Computed values

Compound  Case  Functional  Remark  Potential energy U, with U = 0 for the slab at rest and the projectile infinitely far away [eV]
bare (100) face of W  one impact of a neutral 25 eV He atom, incident along the normal, on a line that passes 0.70 Å from W at the top and 1.57 Å from W 1.5 Å below the top, slab at 0 K, at the moment of the greatest force on the projectile  DFT (r2SCAN)  not checked against measurements; one trajectory, not a mean  15.08
adsorbate-free monoclinic HfO2(-111)  one impact of a neutral 50 eV Ar atom, incident along the normal, aimed at a point 0.1 Å from the highest atom, which is O, on a line that passes 0.10 Å from O at the top and 1.82 Å from Hf 0.9 Å below the top, slab at 0 K, at the moment of the greatest force on the projectile  PBEsol on r²SCAN geometries  not checked against measurements; one trajectory, not a mean  22.05
bare (111) face of Pt  one impact of a neutral 6.8 eV Xe atom, incidence angle 45° from the surface normal, impact parameters 1.08 and 1.87 Å to two top-layer Pt atoms, slab at 0 K, at peak force on the projectile  RPBE on r²SCAN geometries  not checked against measurements; one trajectory, not a mean  3.74
graphite (0001)  one impact of a neutral 5 eV Ar atom, incidence angle 45° from the surface normal, impact parameters 1.42 and 0.43 Å to two top-layer C atoms, slab at 0 K, at peak force on the projectile  DFT (r2SCAN)  not checked against measurements; one trajectory, not a mean  1.75
(2×1)-reconstructed silicon (100) surface with one bromine atom bonded to each dimer atom  one impact of a neutral 25 eV H atom, incident along the normal, on a line that passes 0.93 Å from Br 2.1 Å above the top and 0.70 Å from Si at the top, slab at 0 K, at the moment of the greatest force on the projectile  r²SCAN+rVV10 on r²SCAN geometries  not checked against measurements; one trajectory, not a mean  4.34
rearranged form of amorphous SiO2 with F  one impact of a neutral 25 eV Ar atom, incident along the normal, on a line that passes 0.56 Å from F 1.4 Å below the top and 0.92 Å from Si 2.3 Å below the top, slab at 0 K, at the moment of the greatest force on the projectile  r²SCAN+rVV10 on r²SCAN geometries  not checked against measurements; one trajectory, not a mean; a learned potential made the glass  8.44